Formula	Symmetry	Case	Method	Remark	Result
Ta$_{2}$WMoSe$_{8}$	P$\bar{6}$m2	-	r2SCAN+rVV10	-	electronic DOS in a window of about ±0.4 eV centered on the Fermi energy 0.353 states/eV per atom
AuCoO$_{2}$	P6$_{3}$/mmc	Zn$_{Co}$, 1 in 8	DFT-HSE06	doubtful	calculated maximum bandgap in the neighbourhood of the Fermi energy 1.232 eV; net spin magnetization integrated over the cell 0.000 μ_B; maximum site-projected spin moment 0.000 μ_B